## TiV2S4 [#12]
DFT (PBEsol) results
density: 4.35 g/cm³
states at Fermi level: 0.55 per eV per atom

## LaNiSn2 [Cmcm]
DFT (r2SCAN) results
density: 7.67 g/cm³
energy above competing phases: -25 meV/atom
cohesive energy: 4.47 eV/atom
states at Fermi level: 0.47 per eV per atom

## Mg2BeSe3 [Cmc21]
DFT (r2SCAN) results
density: 3.56 g/cm³
energy above competing phases: 30 meV/atom
cohesive energy: 3.73 eV/atom

## Pa2O5 [Pbam]
DFT (r2SCAN) results
density: 7.75 g/cm³
energy above competing phases: -156 meV/atom
cohesive energy: 7.61 eV/atom
observed: Pa2O5 (cubic fluorite-related, Fm-3m): density 11.14 g/cm³

## Ta4W2C3N3 [#166]
DFT (r2SCAN) results
density: 15.15 g/cm³
energy above competing phases: 170 meV/atom
cohesive energy: 7.76 eV/atom
states at Fermi level: 0.15 per eV per atom

## NaBiCu2O4 [#63]
DFT (r2SCAN) results
density: 6.74 g/cm³
energy above competing phases: 52 meV/atom
cohesive energy: 3.88 eV/atom

## KTcO3 [#221]
DFT (r2SCAN) results
density: 5.23 g/cm³
energy above competing phases: -1 meV/atom
cohesive energy: 4.93 eV/atom
states at Fermi level: 0.28 per eV per atom

## 4H-CdI2 [P63mc]
optB86b-vdW results
density: 5.66 g/cm³
observed: density 5.67 g/cm³

## MnNi2Zn2 [#166]
DFT (r2SCAN) results
density: 8.28 g/cm³
energy above competing phases: 20 meV/atom
states at Fermi level: 0.26 per eV per atom

## Sc3TiNi2 [Fd-3m]
DFT (r2SCAN) results
density: 4.80 g/cm³
energy above competing phases: -14 meV/atom
cohesive energy: 4.71 eV/atom
states at Fermi level: 0.63 per eV per atom

## La2CuSbS5 [#46]
DFT (PBE) results
density: 5.30 g/cm³
energy above competing phases: 13 meV/atom
cohesive energy: 4.66 eV/atom

## ScCuSi [#189]
DFT (PBE) results
density: 4.83 g/cm³
energy above competing phases: -57 meV/atom
cohesive energy: 4.74 eV/atom
states at Fermi level: 0.18 per eV per atom
observed: density 4.85 g/cm³ (Fe2P type, X-ray density, X-ray powder diffraction)

## Ba3Ti2Tc2O11 [#10]
r²SCAN+U results
density: 6.45 g/cm³
energy above competing phases: 42 meV/atom

## RbFeScF6 [#119]
DFT (r2SCAN) results
density: 3.60 g/cm³
energy above competing phases: 44 meV/atom
cohesive energy: 5.00 eV/atom

## V3Hg [#223], spin-restricted
DFT (r2SCAN) results
density: 9.92 g/cm³
cohesive energy: 3.40 eV/atom
states at Fermi level: 1.983 per eV per atom

## Cu2Zn2Al4Te9 [#1]
r²SCAN+rVV10 results
density: 5.18 g/cm³
energy above competing phases: 11 meV/atom
cohesive energy: 3.36 eV/atom

## RbV2Te2 [#123]
r²SCAN+rVV10 results
density: 5.38 g/cm³
cohesive energy: 3.74 eV/atom
states at Fermi level: 0.639 per eV per atom

## Ag2PdCl6 [#149]
DFT (r2SCAN) results
density: 4.28 g/cm³
cohesive energy: 2.55 eV/atom

## Ca2Co4GaP3 [#99]
DFT (r2SCAN) results
density: 5.45 g/cm³
cohesive energy: 4.34 eV/atom
states at Fermi level: 0.40 per eV per atom

## LiYbSb [#216]
DFT (r2SCAN) results
density: 5.74 g/cm³
energy above competing phases: 127 meV/atom
cohesive energy: 2.98 eV/atom
states at Fermi level: 0.52 per eV per atom

## Li2CoFe3O6 [#12]
r²SCAN+U results
density: 4.96 g/cm³
energy above competing phases: 40 meV/atom

## uranium nitride chloride (UNCl) [#129]
DFT (r2SCAN) results
density: 8.77 g/cm³
energy above competing phases: -74 meV/atom
cohesive energy: 5.88 eV/atom

## Li3NbS4 [#31]
DFT (r2SCAN) results
density: 2.81 g/cm³
energy above competing phases: 67 meV/atom
cohesive energy: 4.16 eV/atom
observed: Li3NbS4 (rock salt): density 2.92 g/cm³ (powder, mechanochemically prepared, may contain amorphous phase, gas pycnometry)

## Fe3RuSi4 [#146]
DFT (r2SCAN) results
density: 6.82 g/cm³
energy above competing phases: 21 meV/atom
cohesive energy: 5.22 eV/atom
states at Fermi level: 0.46 per eV per atom